| Crystal | Symmetry | System | Method | Remark | Result |
|---|---|---|---|---|---|
| TiCrC₂ | R3̄m | uniaxial strain ε = +2% along [112̄0] | PBE | doubtful | lattice parameter c 14.50 Å; mass density 5.533 g/cc; average nearest-neighbor distance 2.069 Å; shortest Cr–neighbor distance in the first coordination shell 2.050 Å; maximum first-shell bond length around chromium 2.076 Å; mean ε_trans -0.457 % |
| ordered Cd₀.₇₅Zn₀.₂₅O | C2/m | - | PBE | - | Zn-site bond length averaged over the 2 nearest neighbours 2.231 Å |